Simulation summary

formula & system & functional & remark & result \\
\hline
2×2 adatom structure of clean Si(111) & reaction Si2H6(g) → SiH3* + SiH3* (dissociative adsorption; SiH3 goes to the Si adatom and SiH3 to the Si rest atom) at an adatom and the nearest rest atom (bare Si and bare Si), surface supercell of 1.54 nm² & HSE06-D3(BJ)//r²SCAN+rVV10 & not checked against measurements & adsorption energy before reaction (negative if bound) -0.54 eV; energy of the product relative to the separated reactants -2.44 eV \\
OH-terminated α-quartz SiO$_2$(0001) (geminal silanols, 9.7 OH/nm²) & etch step (*O)2SiF2 + MeOH(g) → (*O)SiF2(OCH3) + *OH (MeOH breaking the Si-O back bond), in-plane cell area of 1.44 nm² & RPBE//r²SCAN+rVV10 & not checked against measurements & reactant adsorption energy (negative if bound) -0.30 eV; E(product) − E(separated reactants) 0.47 eV \\